[PBEsol] Ni2InSb (space group No. 31), (100) surface plane, film 3.8 angstroms in thickness: γ_surf = 1.11 J/m^2
[BLYP] hcp metallic silver (space group No. 194), (11-20) surface plane, film 4.3 angstroms in thickness: workfunction = 4.08 eV [expt.: Ag (phase not stated): work function = 4.3 eV (in vacuum)]
[r²SCAN+rVV10] TiVO4 (space group P-421m) (remark: doubtful: it includes the strain energy of another functional's geometry): E_f = -3.00 eV per atom
[PBE] ZnSiN2 (zinc silicon nitride) (space group No. 160), Cu substituting for Zn, (0001) biaxial strain ε_∥ = -1% (ordered-cell indexing), 1 of 7 sublattice sites: unit-cell parameter a = 3.055 Å, cell length c = 15.78 Å, ⟨d_NN⟩ (dopant site, 4-fold coordination) = 1.994 Å, relative change in volume per atom = 0.120 %
[PBEsol] In2Te2S (space group No. 8) (remark: doubtful: it includes the strain energy of another functional's geometry): E_f = -0.30 eV per atom
[PBE+D3(BJ)] CeZrO2S2 (space group No. 160), freestanding sheet, layer count 1: E_f = -2.49 eV per atom
[r2SCAN] NiCu2Al (space group No. 216): C44 = 126.3 GPa, Poisson's ratio (Voigt–Reuss–Hill average) = 0.377
[PBEsol] CdZnS2 (space group No. 156), neutral Zn self-interstitial, 36-atom cell, μ_i = μ_i(pure element): E_f = 2.19 eV
[PBE] B2NP (space group No. 156): unit-cell parameter a = 2.896 Å, cell length c = 4.870 Å, density = 3.126 g/cm3, mean distance to the closest neighbouring atom = 1.699 Å, shortest nearest-neighbor distance = 1.600 Å
[PBEsol] CoCuAl (space group F-43m), (110) surface, 5.8 Å film (remark: doubtful): γ_surf = 1.52 J/m^2
[PBE] rock-salt indium mononitride (space group No. 225) (remark: doubtful: so small a gap may close between the k-points): computed energy gap = 0.03 eV [expt.: InN (phase not stated): band gap = 0.7 eV (typical value)]
[LDA] FeB-type titanium monosilicide (space group No. 62), (010) surface plane, film 5.4 angstroms in thickness: workfunction = 4.34 eV
[PBEsol] InGaPSb (space group P3m1), (11-20) surface, 6.3 Å film: electron affinity χ = 4.46 eV
[SevenNet-0 (machine-learned potential)] YInN2 (space group P4/mmm), (110) surface, 7.2 Å film: γ_surf = 0.77 J/m^2
[B3LYP] Cs2PtF6 (caesium hexafluoroplatinate(IV)) (space group No. 225), O substituting for F, 16.7% O doping: computed width of the largest electronic gap close to E_F = 2.405 eV, computed gap between the highest occupied and lowest unoccupied levels = 0.000 eV, net spin magnetization integrated over the cell = 1 μB, largest local magnetic moment (spin contribution) = 0.620 μB
[PBE+D2] MgZnSe2 (space group R3m), (11-20) surface, 8.2 Å film: ionisation energy = 5.96 eV